{"compound": "Nb2W2CN3", "space_group": "Pm", "system": "Mn substituting for W (next to 2 C and 4 N), 1 in 6", "method": "DFT-PBEsol", "unit-cell parameter a [Å]": 5.653, "lattice parameter b [Å]": 2.899, "c-axis length [Å]": 5.757, "mean distance between the dopant and its 6 nearest neighbours [Å]": 2.236, "relative change in volume per atom [%]": -0.870}
{"compound": "CuAu-I-type PtMn", "system": "substitutional vanadium impurity at the Mn site, site fraction 1/16", "method": "DFT-PBEsol", "unit-cell parameter a [Å]": 2.736, "c-axis length [Å]": 3.703, "mean distance between the dopant and its 12 nearest neighbours [Å]": 2.688, "relative change in volume per atom [%]": -0.216}
{"compound": "VS2", "system": "atomically thin sheet", "method": "DFT-PBEsol", "unit-cell parameter a [Å]": 3.127, "thickness d from the bottommost to the topmost atom [Å]": 2.952}
{"compound": "GaAlNP", "space_group": "P3m1", "method": "DFT-PBEsol", "unit-cell parameter a [Å]": 3.494, "c-axis length [Å]": 11.50, "volumetric mass density [g cm⁻³]": 3.871, "average distance from each atom to its closest neighbor [Å]": 2.064, "closest atom–atom distance [Å]": 1.900}
{"compound": "HfZr3O8", "space_group": "Amm2", "system": "substitutional Nb impurity at the Zr site (site 2 of 2), site fraction 1/6", "method": "DFT-PBEsol", "unit-cell parameter a [Å]": 3.579, "lattice parameter b [Å]": 7.148, "c-axis length [Å]": 10.26, "mean distance between the dopant and its 4 nearest neighbours [Å]": 1.997, "relative change in volume per atom [%]": -0.801}
{"compound": "Cu2Sb", "space_group": "P4/nmm", "system": "substitutional Ni impurity at the Cu site (12-fold site), -1.5% biaxial strain in the (001) plane, 1/16 doping", "method": "DFT-PBE", "unit-cell parameter a [Å]": 3.972, "c-axis length [Å]": 6.196, "mean distance between the dopant and its 12 nearest neighbours [Å]": 2.695, "relative change in volume per atom [%]": -0.656}
{"compound": "Al5GaP2As3Sb", "space_group": "Cm", "system": "substitutional Zn impurity at the Al site (next to 1 As, 1 P and 2 Sb), 10% Zn-doped", "method": "DFT (r2SCAN)", "unit-cell parameter a [Å]": 14.99, "lattice parameter b [Å]": 3.940, "c-axis length [Å]": 9.655, "mean distance between the dopant and its 4 nearest neighbours [Å]": 2.496, "relative change in volume per atom [%]": -0.693}
{"compound": "SnGeSi2O8", "space_group": "Imm2", "method": "DFT-PBEsol", "unit-cell parameter a [Å]": 6.164, "lattice parameter b [Å]": 6.316, "c-axis length [Å]": 5.748}